First-principles data

Ta(110) (clean surface), surface Ta atom (bonded to 10 Ta, and to 2 O of the adsorbate; 0.1 Å above the adsorbate-free surface's top heavy atom) beside intact adsorbed acetic acid, coverage 0.81 per nm² / r2SCAN ΔSCF on r2SCAN+rVV10 geometries (remark: at best metastable, as a reacted form is lower) / Ta 4f7/2 core-level binding energy relative to E<sub>F</sub> (calibrated against one experimental peak) 22.39 eV / Ta 4f7/2 binding energy shift relative to the substrate peak 0.82 eV / initial-state contribution to the Ta 4f7/2 core-level shift relative to the substrate peak 0.95 eV / Ta 4f7/2 XPS shift due to final-state effects, measured from the substrate's own peak -0.13 eV
Mo(C5H7O2)3 adsorbed on Al-modified Mo(110) (14.3 Al adatoms per nm²), 1.75 nm² cell, acac: acetylacetonate / RPBE//rev-vdW-DF2 (remark: the same calculation in rev-vdW-DF2 missed its lab check on clean surfaces) / surface binding energy of the adsorbate, E<sub>b</sub> (negative if bound) 0.54 eV
isolated Cr adatom at the B-type step (triangular microfacet) on Rh(111) / transition-state theory on RPBE with PBEsol's prefactor (remark: the same calculation in r2SCAN+rVV10 missed its lab check on barriers; the search for paths was incomplete; a saddle lies slightly off the traced path) / Γ<sub>edge</sub> per path for hops along the step foot at 25 °C 5.5e+07 s⁻¹ / Γ<sub>edge</sub> per path for hops along the step foot at 100 °C 4.3e+08 s⁻¹ / Γ<sub>edge</sub> per path for hops along the step foot at 250 °C 4.4e+09 s⁻¹ / Γ<sub>edge</sub> per path for hops along the step foot at 400 °C 1.6e+10 s⁻¹
Si3N4 on the polar faces of Al0.25Ga0.75N, Si atom (bonded to 2 N at 1.81 to 1.84 Å and 2 Si at 2.25 to 2.31 Å; 1.1 Å from the defect's centre; 3.7 Å into the amorphous Si3N4 from the interface at the N face (000-1) of Al0.25Ga0.75N) at an N vacancy (charge 0; spin moment 1 μB; 3.7 Å into the amorphous Si3N4 from the interface at the N face (000-1) of Al0.25Ga0.75N) in a stack / HSE06 ΔSCF (remark: atoms' shifts narrowly missed their lab check; one small model of the interface; the mean of any spin-split line; the carrier is trapped on other atoms nearby; the frozen core made Si's shifts 12% too large in test molecules) / E<sub>B</sub> − ⟨E<sub>B</sub>⟩ for Si 2p (average taken inside the amorphous Si<sub>3</sub>N<sub>4</sub> without the defect) -1.05 eV
splitting of Si(OH)<sub>2</sub>F-OSi(OH)<sub>3</sub> (model cluster for SiO<sub>2</sub>) at its Si–O bond by the HF<sub>2</sub>⁻ anion together with the NH<sub>4</sub>⁺ cation in aqueous medium, 3 further explicit waters, etchant at 1 mol/L, its parts already together, associative path / ωB97M-V/C-PCM//B3LYP-D4 (remark: this method missed its lab check) / free energy of the pre-reaction complex with respect to the isolated reactants at 25 °C 3.0 kJ/mol
amorphous In-Ga oxide (In:Ga = 1:2), In atom (bonded to 5 O and 1 H; to 6 O without the defect; 2.01 Å from the defect) at an O vacancy holding one H (charge +1; as H on metal; the missing O was bonded to 1 In and 2 Ga; nearest metals Ga at 1.9 Å, In at 2.3 Å, Ga at 2.5 Å, Ga at 2.8 Å and Ga at 3.5 Å) / DFT-r2SCAN (remark: such values missed their lab check, which had only other elements; a learned potential made the glass) / indium-115 quadrupolar coupling C_Q -180 MHz / quadrupole asymmetry parameter η 0.45
alpha-Bi<sub>2</sub>Se<sub>3</sub>, Na at an interstitial site, with the pure elements as reservoirs / rev-vdW-DF2 with HSE06 band edges (remark: a lower state may be missing; not checked against measurements) / E<sub>form</sub> (E<sub>F</sub> at midgap) -1.42 eV / ground-state defect charge for E<sub>F</sub> − E<sub>V</sub> = E<sub>g</sub>/2 1 e
Si(100)-2×1 fully terminated by H–Si–Si–H dimers, reaction Si-H* + BCl3 → Si-Cl* + BHCl2 (ligand's swap with surface hydrogen), 1.18 nm² cell / RPBE//r2SCAN+rVV10 (remark: not checked against measurements) / reactant adsorption energy (negative if bound) 0.21 eV / energy of reaction ΔE<sub>r</sub> (reactants and products both separated) -0.14 eV / energy change on going from infinitely separated reactants to surface-bound products, before any desorb 0.51 eV / desorption energy of the gaseous byproduct -0.64 eV